DFT results

WTi3Se5TeS2 [P3m1] was studied in optB88-vdW (remark: doubtful: it includes the strain energy of another functional's geometry), where its WTi3Se5Te3–WTi3Se5S3 mixing energy (P3m1 endmembers as reference) equals -7.925 meV/atom.